DFT results

r2SCAN meta-GGA predicts that substitutional Mg on the Sc site at the Σ5 (310)[001] symmetric tilt grain boundary in L1₂-ordered Al3Sc (solute swapped for a Sc atom 1.9 Å from the plane of the boundary, one per 1.06 nm² of boundary area) (remark: not checked against measurements) has a segregation energy from substitutional solution in the Al3Sc bulk (negative when the solute is bound) of -0.52 eV.